DFT results

β-Si3N4(0001) with 6.0 NH2 and 6.0 NH per nm², band of the Hf-N stretch of NH2 bonded to Hf (one mode per cell) at the reacting site after the step N-Hf(NH2)(NMe2)2* + NH3 → N-Hf(NH2)2(NMe2)* + HNMe2 (earlier: Hf(NMe2)4 binds at N-H and loses NMe2 as HNMe2, then NH3 replaces the grafted group's NMe2 with NH2, releasing HNMe2), 1.5 nm² cell by r2SCAN+rVV10 (remark: the product may have lower forms; less sure, as it couples to atoms that were held) -> fraction of the band's vibrational character from the assigned motion 67 %
dried a-SiO$_2$ surface (strained, exposed Si, 1.4 free OH nm⁻²), band of the bend of OH bonded to Si (mixed with the motion of the slab's own bonds; the higher in wavenumber of 2 such; one mode per cell), 1.5 nm² supercell by r2SCAN+rVV10 (remark: one small patch, and a learned potential made the glass) -> fraction of the band's vibrational character from the assigned motion 71 %
hydroxylated monoclinic HfO2(-111), with 2.3 terminal OH and 2.3 bridging OH per nm², band of the bend of OH bonded to two Hf (mixed with the Hf-O stretch of OH bonded to two Hf; the 4th highest in wavenumber of 4 such; one mode per cell) at the reacting site after the step O-HfCl3* + H2O → O-HfCl2(OH)* + HCl (earlier: HfCl4 binds at O-H and loses Cl as HCl), 1.3 nm² cell by r2SCAN+rVV10 (remark: the product may have lower forms) -> fraction of the band's vibrational character from the assigned motion 57 %
pristine Al(111) slab, band of the rock of CH3 bonded to C (4 modes per cell) at the reacting site after the step Ru(dmbd)(CO)3 → Ru(dmbd)(CO)2* + CO* (dmbd = 2,3-dimethylbutadiene), 1.1 nm² supercell by r2SCAN+rVV10 (remark: the product may have lower forms) -> fraction of the band's vibrational character from the assigned motion 64 %
bare h-La$_2$O$_3$(0001), band of the rock of CH3 bonded to Si (the higher in wavenumber of 2 such; 2 modes per cell) at the reacting site after the step SiMe3(NMe2) → SiMe3* + NMe2*, 1.2 nm² supercell by r2SCAN+rVV10 (remark: the product may have lower forms) -> fraction of the band's vibrational character from the assigned motion 76 %
a-InGaZnO$_4$ surface at a coverage of 6.9 OH/nm², band of the bend of OH bonded to In and Zn (mixed with the Ga-O stretch of O bonded to Ga and Si; the lower in wavenumber of 2 such; one mode per cell) at the reacting site after the step O-H* + O-SiH2(NEt2)* → (O)2SiH2* + HNEt2 (earlier: SiH2(NEt2)2 binds at O-H and loses NEt2 as HNEt2), 1.2 nm² supercell by r2SCAN+rVV10 (remark: one small patch, and a learned potential made the glass; the product may have lower forms; less sure, as it couples to atoms that were held) -> fraction of the band's vibrational character from the assigned motion 52 %
bare Mo(110), band of the skeletal bend at CH bonded to two C and two Mo (one mode per cell) at the reacting site after the step Pt(MeCp)Me3 → Pt(MeCp)Me2* + Me*, 1.1 nm² cell by r2SCAN+rVV10 (remark: other bonds also changed, which the equation doesn't show; the product may have lower forms) -> fraction of the band's vibrational character from the assigned motion 19 %
otherwise H-covered Si(110), band of the rock of BH2 bonded to two Ge (mixed with the twist of BH2 bonded to two Ge; one mode per cell) at the reacting site after the step B2H6(g) → BH3* + BH3(g) (at two bonded surface atoms (bare Ge and bare Ge)), 1.3 nm² cell by r2SCAN+rVV10 (remark: the product may have lower forms) -> fraction of the band's vibrational character from the assigned motion 58 %